{"formula": "Rb3Cu2NiCl9", "sg": "P-3m1", "xc": "r2SCAN+U", "enthalpy of formation [eV atom⁻¹]": -1.4}
{"formula": "ZrAgKTeSeS", "sg": "P2_1/m, #11", "xc": "r2SCAN+rVV10", "enthalpy of formation [eV atom⁻¹]": -1.2}
{"formula": "Ga2CuMg6", "sg": "P-62m, #189", "xc": "r2SCAN meta-GGA", "enthalpy of formation [eV atom⁻¹]": -0.1}
{"formula": "NbRhLi4O6", "sg": "C2, #5", "xc": "r2SCAN meta-GGA", "enthalpy of formation [eV atom⁻¹]": -2.2}
{"formula": "InNa3Br6", "sg": "P-31c, #163", "xc": "r2SCAN+rVV10", "enthalpy of formation [eV atom⁻¹]": -1.5}
{"formula": "Ga16Ru7Zr6", "sg": "Fm-3m, #225", "xc": "r2SCAN meta-GGA", "enthalpy of formation [eV atom⁻¹]": -0.5}
{"formula": "C2H4NaO6P", "sg": "P2/c, #13", "xc": "r2SCAN+rVV10", "enthalpy of formation [eV atom⁻¹]": -1.4}
{"formula": "Cu2Ni9Co", "sg": "P4/mmm, #123", "xc": "r2SCAN meta-GGA", "enthalpy of formation [eV atom⁻¹]": 0.0}
{"formula": "NaBiCo2F8", "sg": "Cmmm", "xc": "r2SCAN+U", "enthalpy of formation [eV atom⁻¹]": -2.5}
{"formula": "Mn3Ti2Si", "sg": "P6_3/mmc, #194", "xc": "r2SCAN meta-GGA", "enthalpy of formation [eV atom⁻¹]": -0.4}
{"formula": "VNpBaO6", "sg": "P312, #149", "xc": "r2SCAN meta-GGA", "enthalpy of formation [eV atom⁻¹]": -3.0}
{"formula": "La7PtBr12", "sg": "R-3", "xc": "r2SCAN+rVV10", "enthalpy of formation [eV atom⁻¹]": -2.0}
{"formula": "In3Ta2Zr4N3", "sg": "C2/c, #15", "xc": "r2SCAN meta-GGA", "enthalpy of formation [eV atom⁻¹]": -1.0}
{"formula": "Ni2La2GeSi", "sg": "P-6m2, #187", "xc": "r2SCAN meta-GGA", "enthalpy of formation [eV atom⁻¹]": -0.7}
{"formula": "Ca2SBr2", "sg": "R-3m, #166", "xc": "r2SCAN+rVV10", "enthalpy of formation [eV atom⁻¹]": -2.4}
{"formula": "AuLaCa2Ba", "sg": "P4/mmm, #123", "xc": "r2SCAN meta-GGA", "enthalpy of formation [eV atom⁻¹]": -0.3}